Calculated properties

Crystal, Symmetry, Functional, Remark, ΔH_f [eV atom⁻¹]
AlGa3In4As8, P-4m2, r2SCAN meta-GGA, -, -0.42
VNbLi2S4, P-6m2, r2SCAN meta-GGA, -, -1.42
Pt3MoSi5, P3m1, AM05, doubtful: it includes the strain energy of another functional's geometry, -0.35
Ga3Al3Hg2Fe, P-62m, MS-B86bl, doubtful: it includes the strain energy of another functional's geometry, -0.03
Ni3Co2Fe3Mn2, P4/mmm, r2SCAN meta-GGA, doubtful: it includes the strain energy of another functional's geometry, 0.08
Cr3P4, Immm, DFT-LDA, doubtful: it includes the strain energy of another functional's geometry, -0.42
Pb7Sn2Si, Cm, r2SCAN meta-GGA, -, 0.21
Ni2Co5Si2Ge2, P3m1, DFT-LDA, -, -0.37
Ir3PtAl4, P2/m, r2SCAN meta-GGA, -, -0.92
FeNiSb2O8, Cmmm, GGA-PBEsol, -, -1.29
AgGa2PSe2, I-4m2, vdW-DF-cx, -, -0.36
Hg5Se4Te, Immm, SCAN, doubtful: it includes the strain energy of another functional's geometry, -0.04